First-principles data

[DFT-PBE] rhombohedral NaAuClBr [R3m]: density = 4.573 g/cm³, mean distance to the nearest neighbour = 2.659 Å, lattice constant a = 4.515 Å, lattice constant c = 20.69 Å, mean distance from the Au site to its 6 nearest neighbours = 3.221 Å
[Stillinger-Weber (force field)] Hg4ZnS5 [R3m], -2.4% biaxial strain in the (10-10) plane, other dimensions held: energy relative to the unstrained cell = 15.65 meV/atom, mean in-plane stress, positive in tension = -4.584 GPa
[PBE+U] orthorhombic Sr₄Fe₂In₂O₉ [Fmmm]: net magnetic moment = 0.00 μB/atom
[AM05] Pb2SnTiO6 [I4mm]: computed band gap = 2.41 eV